First-principles data

HSE06 run on V_O with 2 N substituting for 2 adjacent O, near the amorphous HfO2/amorphous SiO2 interface, a-HfO2 side of interface 1, d = 1.2 Å (remark: one site in one model; involves a charge at which two N have bonded as N2 or its anion; the defect moves or rebonds away from this site) finished: total spin moment in charge state +6 = 0.00 μB
HSE06 run on Ge vacancy near the Ge/Si(001) interface with the Ge pseudomorphic, Ge side of interface 1, 5.1 Å in, site bound to 4 Ge (remark: one site in one model) finished: total spin moment in charge state -1 = 1 μB, shortest Ge–Ge internuclear distance across the vacancy with defect charge q = -1 = 2.79 Å, largest local magnetic moment by Hirshfeld analysis, on Ge, charge state -1 = 0.16 μB